First-principles data

Si(100)-(2×1)-H phase with all dimers doubly occupied as H–Si–Si–H, gain peak (mostly the symmetric C-H stretch of CH3 bonded to O; the lower in wavenumber of 2 such) in the infrared difference spectrum (after less before, reacting groups only, field normal to the surface, 20 cm-1 line width) of the step Si-H* + SiPh(OMe)3 → Si-SiPh(OMe)2* + MeOH, 1.2 nm² cell; r²SCAN+rVV10 (remark: not checked against measurements; the product may have lower forms); integrated absorption intensity A gained per cell, as for one IR line of equal height 9.3 km/mol
AlN(10-10), with one NH2 on each top Al and one H on each top N, gain peak (mostly the antisymmetric C-H stretch of CH3 bonded to N; the 3rd highest in wavenumber of 3 such) in the infrared difference spectrum (after less before, reacting groups only, field normal to the surface, 20 cm-1 line width) of the step N-H* + Hf(NMe2)4 → N-Hf(NMe2)3* + HNMe2, 0.9 nm² cell; r²SCAN+rVV10 (remark: not checked against measurements; noisy force constants; the product may have lower forms); integrated absorption intensity A gained per cell, as for one IR line of equal height 110 km/mol
clean Co(0001), gain peak (mostly the antisymmetric deformation of CH3 bonded to C) in the infrared difference spectrum (after less before, reacting groups only, field normal to the surface, 20 cm-1 line width) of the step EtSH → SEt* + H* (EtSH dissociates at a bond to H), 0.8 nm² cell; r²SCAN+rVV10 (remark: not checked against measurements; the product may have lower forms); integrated absorption intensity A gained per cell, as for one IR line of equal height 2.7 km/mol
low-cristobalite SiO<sub>2</sub>(101) (single-silanol coverage: 4.9 nm⁻²), gain peak (mostly the antisymmetric deformation of CH3 bonded to Hf) in the infrared difference spectrum (after less before, reacting groups only, field normal to the surface, 20 cm-1 line width) of the step O-H* + HfCp2Me2 → O-Hf(C5H5)2Me* + CH4, 1.6 nm² cell; r²SCAN+rVV10 (remark: not checked against measurements; the product may have lower forms); integrated absorption intensity A gained per cell, as for one IR line of equal height 3.0 km/mol
hydroxylated α-Al<sub>2</sub>O<sub>3</sub>(0001) surface with 15.3 bridging OH groups per nm², gain peak (mostly the O-H stretch of hydrogen-bonded OH bonded to Hf) in the infrared difference spectrum (after less before, reacting groups only, field normal to the surface, 20 cm-1 line width) of the step O-H* + O-Hf(OH)3* → (O)2Hf(OH)2* + H2O (earlier: HfCl4 binds at O-H and loses Cl as HCl, then H2O replaces the grafted group's Cl with OH, releasing HCl (three times)), 1.4 nm² cell; r²SCAN+rVV10 (remark: not checked against measurements; the product may have lower forms); integrated absorption intensity A gained per cell, as for one IR line of equal height 17 km/mol
bare (010)-oriented β-Ga<sub>2</sub>O<sub>3</sub> surface, gain peak (mostly the antisymmetric deformation of CH3 bonded to Si; the higher in wavenumber of 2 such) in the infrared difference spectrum (after less before, reacting groups only, field normal to the surface, 20 cm-1 line width) of the step SiMe3(NMe2) → SiMe3* + NMe2*, 1.4 nm² cell; r²SCAN+rVV10 (remark: not checked against measurements; the product may have lower forms); integrated absorption intensity A gained per cell, as for one IR line of equal height 4.8 km/mol
clean p(2×2)-reconstructed Ge(100) surface with asymmetric dimers, gain peak (mostly the umbrella of CH3 bonded to Si) in the infrared difference spectrum (after less before, reacting groups only, field normal to the surface, 20 cm-1 line width) of the step SiMe3(NMe2) → SiMe3* + NMe2*, 1.3 nm² cell; r²SCAN+rVV10 (remark: not checked against measurements; the product may have lower forms); integrated absorption intensity A gained per cell, as for one IR line of equal height 5.9 km/mol
hydroxylated h-La<sub>2</sub>O<sub>3</sub>(0001) (10.0 OH nm⁻²), gain peak (mostly the O-H stretch of weakly hydrogen-bonded OH bonded to three La) in the infrared difference spectrum (after less before, reacting groups only, field normal to the surface, 20 cm-1 line width) of the step O-H* + MoO2Cl2 → O-MoO2Cl* + HCl, 1.2 nm² cell; r²SCAN+rVV10 (remark: not checked against measurements; one of several forms of this termination; the product may have lower forms); integrated absorption intensity A gained per cell, as for one IR line of equal height 32 km/mol